When Sn14Te13S [R3] is calculated with HSEsol, the calculated energy band gap is 0.34 eV.